Simulation summary

phonons at Γ and the response to a field (r2SCAN) run on rock-salt CaO (Fm-3m), temperature: 300, bands: hse06, carriers: holes, doping: 19 finished: ε_static as supplied to AMSET = 14.0, effective polar optical phonon energy = 70 meV